DFT results

Within B3LYP-D4/C-PCM with no outer waters, the [As(C$_2$O$_4$)(OH)] species in an aqueous medium (trigonal pyramidal, singlet, ligand bound by 2 carboxyl O; ligand, in any protonation state: oxalate) is found to have a highest vibrational wavenumber in the harmonic approximation of 3729 cm-1.